| Compound | Space group | System | Theory | Remark | Result |
|---|---|---|---|---|---|
| Ba3Ge2B6O16 | P-1 | - | r2SCAN | - | mean onsite force constant of the barium atoms 99 N/m; mean onsite force constant of the germanium atoms 623 N/m; mean onsite force constant of the boron atoms 524 N/m; mean onsite force constant of the oxygen atoms 350 N/m |
| Cu2HgSiSe4 | I-42m | CB electrons | r2SCAN + spin-orbit coupling | The undoped crystal's own electrons and holes change the coefficient by 10 μV/K or more up to 10¹⁸ per cm³ at 600 K and up to 10¹⁹ at 900 K, and the second set's often at heavier doping and lower temperature too. Those values hang on the gap, and on giving electrons and holes the same relaxation time. r2SCAN usually makes a gap too narrow. HSE06 gives these bands a gap of 0.88 eV | Seebeck coefficient α for a doping density of 1e+18/cm³ at 300 K -159 uV/K; Seebeck coefficient α for a doping density of 1e+19/cm³ at 300 K -60 uV/K; Seebeck coefficient α for a doping density of 1e+20/cm³ at 300 K -54 uV/K |
| Ga4Sb3As | P-43m | at 300 K | r2SCAN+rVV10 | - | percentage ratio of third-order to harmonic forces under classical thermal sampling 17; four-phonon percentage of the total scattering rate of heat-carrying phonons 14; coherences' conductivity κ_C as a percentage of total lattice thermal conductivity 1 |
| Y6MnSi2S14 | P3 | - | r2SCAN | - | vib. free energy (50 K) 42 meV/atom; vib. free energy (100 K) 39 meV/atom; vib. free energy (200 K) 25 meV/atom; vib. free energy (298 K) 1 meV/atom; vib. free energy (600 K) -114 meV/atom; vib. free energy (1000 K) -324 meV/atom |
| ZnMoTeO6 | P2_12_12 | - | r2SCAN | - | rms displacement of O along one axis at 0 K 6.2 pm; rms displacement of O along one axis at 300 K 10.7 pm; rms displacement of Zn along one axis at 0 K 4.4 pm; rms displacement of Zn along one axis at 300 K 9.3 pm; rms displacement of Mo along one axis at 0 K 3.7 pm; rms displacement of Mo along one axis at 300 K 8.6 pm |
| ordered Mg0.5Cd0.5O | R3m | - | r2SCAN | - | largest longitudinal piezoelectric stress constant 0.94 C/m2; max. longitudinal piezo coefficient d 10.3 pC/N; max. shear d coefficient 18.9 pC/N; unsigned hydrostatic piezo coefficient d_h 1.6 pC/N; max. longitudinal piezo voltage constant g 124 mV m/N; largest electromechanical coupling k_t² 7.0 % |
| AuSbTe | C2/c | - | HSE06 + spin-orbit coupling | - | S (undoped, 300 K) 19 uV/K; S (undoped, 600 K) -60 uV/K; S (undoped, 900 K) -79 uV/K |
| SrCaZnN2 | I4mm | - | r2SCAN | - | specific heat c_v at 298 K 0.480 J g⁻¹ K⁻¹ |
| rhombohedral double perovskite Ba2BiSbO6 | - | - | r2SCAN | - | minimum Sb–O interatomic distance 2.00 angstrom; minimum Bi–O interatomic distance 2.32 angstrom; minimum Ba–O interatomic distance 2.77 angstrom |
| Ag2HgSiSe2S2 | Fmm2 | - | r2SCAN | - | maximum thickness-shear electromechanical coupling coefficient k² 5.0 %; largest thin-film piezoelectric coefficient e_31,f 0.57 C/m2; maximum thin-film energy harvesting figure of merit 1.9 GPa |
| SrAcAl3O7 | Cmm2 | T = 300 K | r2SCAN | - | lattice thermal conductivity along the a axis within a single 100 nm grain 2.6 W/(m K); lattice contribution to the thermal conductivity along b within one grain of size 100 nm 3.0 W/(m K); grain-interior phonon thermal conductivity parallel to c at 100 nm grain size 2.0 W/(m K) |
| GaSnO(BO3) | Pnma | electrons | HSE06 + spin-orbit coupling | - | Seebeck coefficient α for a doping density of 1e+18/cm³ at 600 K -730 uV/K; Seebeck coefficient α for a doping density of 1e+19/cm³ at 600 K -531 uV/K; Seebeck coefficient α for a doping density of 1e+20/cm³ at 600 K -333 uV/K; Seebeck coefficient α for a doping density of 1e+21/cm³ at 600 K -136 uV/K |
| SrBiO(AsO4) | P-1 | - | r2SCAN | - | mean onsite force constant of the strontium atoms 110 N/m; mean onsite force constant of the bismuth atoms 232 N/m; mean onsite force constant of the arsenic atoms 781 N/m; mean onsite force constant of the oxygen atoms 222 N/m |
| LaBiOS2 | P4/nmm | CB electrons | HSE06 + spin-orbit coupling | - | Seebeck coefficient α for a doping density of 1e+18/cm³ at 900 K -218 uV/K; Seebeck coefficient α for a doping density of 1e+19/cm³ at 900 K -357 uV/K; Seebeck coefficient α for a doping density of 1e+20/cm³ at 900 K -182 uV/K; Seebeck coefficient α for a doping density of 1e+21/cm³ at 900 K -53 uV/K |
| Ag3Sn2Si3P6 | I-43m | - | r2SCAN | without LO-TO splitting | maximum zone-center phonon frequency (no LO-TO splitting) 473 cm^-1 |
| CsHgAsS3 | P2_1/c | - | r2SCAN+rVV10 | - | √⟨u²⟩ per Cartesian component for Cs at 298 K 0.174 angstrom; √⟨u²⟩ per Cartesian component for Hg at 298 K 0.163 angstrom; √⟨u²⟩ per Cartesian component for As at 298 K 0.131 angstrom; √⟨u²⟩ per Cartesian component for S at 298 K 0.149 angstrom |
| huntite-type thulium aluminum borate | - | - | r2SCAN | - | mean onsite force constant of the thulium atoms 208 N/m; mean onsite force constant of the aluminum atoms 324 N/m; mean onsite force constant of the boron atoms 648 N/m; mean onsite force constant of the oxygen atoms 384 N/m |
| ottemannite tin sesquisulfide | Pnma | - | r2SCAN | - | average electronic dielectric constant 8.60; orientationally averaged static dielectric constant ε(0) 19.1; average polar phonon energy 27 meV; ⟨ħω_ph⟩ 23 meV |
| NaBa2O | Cmme | - | r2SCAN | - | electron–phonon coupling constant λ 0.14; partial λ of the lowest three phonon branches relative to λ_tot 22 %; superconducting T_c 0.00 K; superconducting critical temperature T_c (anisotropic calculation) 0.00 K; electronic heat capacity coefficient renormalised by electron-phonon coupling 5.2 mJ/(K² mol of formula units); D(E_F) including both spins 0.48 per eV per atom |
| C6H4CdN4S2 | P21/m | electrons | HSE06 + spin-orbit coupling | - | peak τ-scaled power factor σS²/τ at 300 K 8.9 ×10¹⁰ W/(m K² s); peak τ-scaled power factor σS²/τ at 600 K 10 ×10¹⁰ W/(m K² s); peak τ-scaled power factor σS²/τ at 900 K 9.2 ×10¹⁰ W/(m K² s) |
| Sr3B2S6 | C2/c | CB electrons | r2SCAN + spin-orbit coupling | - | Seebeck coefficient α for a doping density of 1e+18/cm³ at 300 K -635 uV/K; Seebeck coefficient α for a doping density of 1e+19/cm³ at 300 K -438 uV/K; Seebeck coefficient α for a doping density of 1e+20/cm³ at 300 K -247 uV/K; Seebeck coefficient α for a doping density of 1e+21/cm³ at 300 K -81 uV/K |
| LiLa4AuO8 | Cmmm | CB electrons | r2SCAN + spin-orbit coupling | - | Seebeck coefficient α for a doping density of 1e+18/cm³ at 600 K -661 uV/K; Seebeck coefficient α for a doping density of 1e+19/cm³ at 600 K -463 uV/K; Seebeck coefficient α for a doping density of 1e+20/cm³ at 600 K -265 uV/K; Seebeck coefficient α for a doping density of 1e+21/cm³ at 600 K -78 uV/K |
| stannite-type copper zinc germanium sulfide | - | - | r2SCAN | signs depend on the cell's orientation | nonlinear optical coefficient d14 -45.6 pm/V |
| samsonite (Ag4MnSb2S6) | - | - | r2SCAN and PBEsol+U | - | wavenumber of the highest-lying longitudinal polar phonon 340 cm^-1 |